First-principles data

NaYbAs2O7 (C2)
functional: r²SCAN
volume: 14.1 Å³/atom

CoIrPt<sub>6</sub> (I4/mmm)
functional: r²SCAN
plasma energy: 4.55 eV
√⟨v_F²⟩: 3.96 ×10⁵ m/s
product of electrical resistivity ρ and carrier mean free path λ: 10.4 ×10⁻¹⁶ Ω m²
minimum plasma energy ħω_p: 2.43 eV
maximum Drude plasma frequency: 5.30 eV
electrical resistivity times electron mean free path (ρ·λ) for transport along the best axis: 7.90 ×10⁻¹⁶ Ω m²